Computed values

Crystal, Symmetry, System, Functional, Remark, Result
"Si(100)-(2×1), with one H on each dimer atom", -, "band of the N-C stretch of CH2 bonded to C and N (mixed with the C-C stretch of CH3 bonded to C; the lower in wavenumber of 2 such; one mode per cell) at the reacting site after the step Si-H* + Hf(NEt2)4 → Si-Hf(NEt2)3* + HNEt2, 1.2 nm² cell", GGA-PBEsol, the product may have lower forms, bond length averaged over the stretching bonds 1.456 Å
unsupported 6-cation-layer (111) slab cleaved from ferroelectric o-Hf0.5Zr0.5O2 (Pca21), -, "polar axis c, Hf and Zr in alternate planes, with 1 × (OH⁻ added on the positive face and H⁺ added on the negative face), doped with 1 Si for Hf per 45 Å² cell, dopants in the middle layers", r²SCAN on r²SCAN+rVV10 geometries, not checked against measurements, silicon doping energy ΔE for film + SiO2 (α-cristobalite) → doped film + HfO2 (monoclinic) 2.219 eV per Si
amorphous In-Ga-Zn-O (In:Ga:Zn = 2:1:3), -, "Ga atom (bonded to 4 O; 3.24 Å from the defect) at interstitial H (charge +1; as a hydroxyl; nearest metals In at 2.7 Å, In at 2.8 Å, Zn at 2.8 Å, Zn at 2.8 Å and Ga at 3.1 Å)", r²SCAN, "not checked against measurements; a learned potential made the glass; includes a lasting rearrangement of the glass; without the cell's charged background, about 0.2 eV higher per unit of positive charge; with the core hole its sign may differ", "Ga 1s BE shift (initial state only) vs. mean Ga BE of the defect-free film 0.26 eV; initial-state contribution to the Ga 1s binding energy shift, referenced to the same atom with no defect present 0.08 eV"
TaC, Fm-3m, "interstitial P, most stable site, P takes a site of C and pushes that atom out, P next to 1 C, host C displaced off the lattice sites, P taken from P2 gas", RPBE on rescaled r²SCAN geometries, "not checked against measurements; the small cell strains the interstitial, raising its energy", solution energy E_sol excluding zero-point energy 6.24 eV; solution energy with zero-point vibrational energy (ZPVE) evaluated at the r2SCAN level 6.29 eV
Au interstitial in a-W39Si23N38, -, "relaxed from the largest voids, site-averaged", RPBE on r²SCAN geometries, not checked against measurements; a learned potential made the glass; the glass settled further at some sites, dissolution energy relative to bulk Au 0.77 eV
Ru, P63/mmc, "H-N pair (interstitial H and interstitial N), 96-site supercell", r²SCAN, -, distance between the hydrogen and nitrogen atoms in the most energetically favorable arrangement found 4.26 Å
copper (Cu), "Fm-3m, cubic", "(100) cleavage through a layer of substitutional Sc on Cu sites, 1 Sc per 4 primitive in-plane unit cells (planar density 3.92 × 10¹⁴ cm⁻²), electrically neutral cell, fracture plane between layers initially 1.79 Å apart", PBEsol on rescaled r²SCAN geometries, not checked against measurements, relaxed work of separation W_sep (both surfaces combined) 3.26 J m⁻²
amorphous Ga-Zn oxide (Ga:Zn = 1:1), -, "O atom (neighbours Ga at 1.80 Å (which has 4 O), Ga at 1.84 Å (4 O), Zn at 2.30 Å (3 O); 3.47 Å from the defect) at an O vacancy holding one H (charge -1; as H on metal; the missing O was bonded to 1 Ga and 3 Zn; nearest metals Zn at 1.7 Å, Ga at 1.7 Å, Zn at 1.8 Å, Zn at 2.1 Å and Zn at 3.7 Å)", LAK on r²SCAN geometries, such values missed their lab check; a learned potential made the glass; it may ionize in a larger cell; metals trap two of the electrons, ¹⁷O quadrupole coupling C_Q (eQV_zz/h) -4.77 MHz; η (EFG) 0.80
polar orthorhombic (Pca21) Hf0.5Zr0.5O2 with Tm on 6.25% of the cation sites and compensating vacancies on 1.56% of the O sites, -, "stress-free, one quasi-random Hf15Zr15Tm2O63 cell, uniform polarization reversal through the tetragonal structure", r²SCAN+rVV10, this method missed its lab check; real films switch at far lower fields, "theoretical intrinsic coercivity from the steepest slope of the polarization-reversal path, forward 10.5 MV/cm; homogeneous-switching coercive field from the path's steepest slope, backward 9.0 MV/cm"
InAl3P4, P-43m, "Pt on Al's site, an ordered alloy", r²SCAN with HSE06 band edges, -, zero-phonon transition energy for hole capture by the q = -1 defect 1.36 eV; E_rel (h⁺ capture at q = -1) 0.18 eV; mean phonon energy of the q → q + 1 hole-capture transition with q = -1 33 meV; lower bound on the Huang–Rhys factor S for hole capture in charge state -1 5.4; classical hole capture barrier from the configuration coordinate diagram (initial charge -1) 1.94 eV; emission linewidth at 300 K for hole capture by the -1 charge state 0.24 eV
diamond(111) with one H on each top C atom, -, "etch step (*C)2CH2 → the surface without it + CH2(g) (CH2 leaving; once the site has reacted with 1 H2), 0.88 nm² surface cell", transition-state theory on RPBE//r²SCAN+rVV10, r2SCAN+rVV10 missed its lab check on barriers; a spin crossing wasn't calculated; the path was followed in a higher electronic state, log10(k/s⁻¹) for barrier crossing at 25 °C -44.3; log10(k/s⁻¹) for barrier crossing at 250 °C -18.8; log10(k/s⁻¹) for barrier crossing at 600 °C -5.0
"hydroxylated monoclinic HfO2(001), with 7.6 bridging OH per nm², then modified (OH replaced by Br: 5.7 per nm²)", -, "recoil ejection of HfBr from the surface, HfBr (bridging ligands included) kicked normal to and out of the surface, 4 Hf-O, 1 Hf-Br and 1 Br-Hf bonds to the surface, Hf lying 2.67 Å below the top atom, 1.06 nm² lateral cell, 0 K", r²SCAN, -, mean Bader charge on the bonded Br neighbors before the kick -0.64 e; mean Bader charge on the bonded Hf neighbors before the kick 2.61 e; mean Bader charge on the bonded O neighbors before the kick -1.30 e
short-circuited MoN(0001)/Zn0.67Mg0.33O(0001)/MoN(0001) capacitor with a wurtzite film and N-terminated electrodes, -, "8 cation planes thick, ordered alloy with zigzag chains of the rarer cation, NiAs-type MoN strained to fit the film, abrupt single-domain model, at the interface that the polarization points away from", r²SCAN+rVV10, not checked against measurements; an electrode reconstructed, "interfacial O–N contact density (O in the film, N in the electrode) 3.7 per nm²; shortest O(film)–N(electrode) distance 1.38 Å; average O(film)–N(electrode) contact distance 1.38 Å; interfacial Zn–N contact density (Zn in the film, N in the electrode) 3.7 per nm²; shortest Zn(film)–N(electrode) distance 2.26 Å; average Zn(film)–N(electrode) contact distance 2.26 Å"
zirconium (Zr), "P6_3/mmc, hexagonal", "F–vacancy complex, vacancies in thermal equilibrium, HF and H2 partial pressures of 1 bar each, neglecting compound formation", r²SCAN+rVV10 on rescaled r²SCAN geometries, not checked against measurements, log₁₀ solubility of F (F/host atomic ratio) at 100 °C -7.2; log₁₀ solubility of F (F/host atomic ratio) at 400 °C -5.6; log₁₀ solubility of F (F/host atomic ratio) at 800 °C -4.8
the reaction HCOOH* → CHOH* + O* on Mo(321) precovered with 2.7 CH2CHCH2 per nm², -, 1.11 nm² cell, rev-vdW-DF2, this method missed its lab check on clean surfaces' barriers; any barrier to entering the layer is left out, transition-state energy relative to the gas-phase reactant -1.42 eV
amorphous In-Ga-Zn oxide (In:Ga:Zn = 4:1:1), -, "O atom (bonded to 3 In and 1 Zn; 3.54 Å from the defect) at interstitial H (charge +1; as a hydroxyl; nearest metals In at 2.6 Å, In at 2.7 Å, In at 2.7 Å, In at 3.0 Å and In at 3.1 Å)", LAK on r²SCAN geometries, such values missed their lab check; a learned potential made the glass, ¹⁷O quadrupole coupling C_Q (eQV_zz/h) 1.87 MHz
amorphous In-Ga oxide (In:Ga = 1:5), -, "Ga atom (bonded to 4 O; 3.55 Å from the defect) at interstitial H (charge -1; as H on metal; nearest metals In at 1.8 Å, In at 2.0 Å, Ga at 2.8 Å, Ga at 2.8 Å and In at 3.2 Å)", HSE06 on r²SCAN geometries, such values missed their lab check; a learned potential made the glass; usually not the lowest form at this charge; includes a lasting rearrangement of the glass, ⁷¹Ga quadrupole coupling constant (C_Q) 8.8 MHz
bare bixbyite In2O3(111), -, "surface In atom (bonded to 5 O, and to F of the adsorbate; 0.9 Å below the adsorbate-free surface's top heavy atom) beside reacted WF6 (split into F5W (on In and O) and F (on In)), coverage 0.56 per nm²", PBEsol ΔSCF on r²SCAN+rVV10 geometries, "its lab check passed, but had no case like this; other products may be lower", binding energy offset of the indium 3d5/2 photoemission peak from the substrate's own peak -0.07 eV
dissociation step *CH3C → *CH3 + *C on the (110) facet of CoAl terminated by both Al and Co, -, -, r²SCAN+rVV10//rev-vdW-DF2, not checked against measurements; the slab's lower magnetic state isn't used, energy of reaction with all species adsorbed separately 0.26 eV
an extra F atom in amorphous Ir45Ta55, -, "in one cell, at the highest saddle of the easiest endless path, with nearby atoms Ta 2.04, Ta 2.09, Ta 2.26 Å away", r²SCAN, a learned potential made the glass, QTAIM charge on F -0.82 e; approximate partial atomic volume of fluorine 11.4 Å^3; largest displacement of any host atom (here Ta) 0.77 Å
non-crystalline Al2SiO5, -, "reaction Al-O + NH3 → Al-NH2 + H-O of one molecule with one Al-O bond, local geometry of one site selected for a low transition state: Al–O 1.7 Å, Al–O–Al 126°, 4 O nearest neighbours at the attacked Al, 2 Al at the leaving O", PBE0-D3(BJ) on r²SCAN+rVV10 geometries, not checked against measurements; a learned potential made the glass; other bonds change too; the search is unsure in glasses with a metal, pre-reactive complex energy relative to the separated reactants (free molecule and empty glass) -0.89 eV
unsupported 6-cation-layer (010) slab cleaved from ferroelectric o-Hf0.5Zr0.5O2 (Pca21), -, "polar axis c, Hf and Zr in alternate planes, 2×1 cell, bare, doped with 1 Ge for Hf per 53 Å² cell, dopants in the middle layers", r²SCAN+rVV10, not checked against measurements, ECN_av(Ge) 4.9; ⟨d_bond⟩ of Ge 1.852 Å; average Bader charge of Ge 2.47 e; change in bond vectors far from the dopant atoms (mean) 0.14 Å
diamond-cubic Ge, Fd-3m, "Sn on Ge's site next to interstitial Li, at the measured lattice, charge +1, atom: Li with 9 Ge at 2.53 to 2.88 Å and 1 Sn at 2.89 Å, part of the defect", HSE06 ΔSCF on r²SCAN geometries, "such values missed their lab check, which had only other elements; one k-point can split like atoms by about 0.3 eV", ΔE_B(Li 1s) relative to Li_i (q = +1) -0.01 eV
polar Pca2₁ ZrO2 containing Tm on 12.5% of cation sites together with compensating O-site vacancies on 3.12% of O sites, -, "cell relaxed to zero stress, single Zr28Tm4O62 SQS, all units switched together via the tetragonal structure", r²SCAN+rVV10, not checked against measurements; the reversed state isn't stable, activation energy to reach the tetragonal phase 7.5 meV per formula unit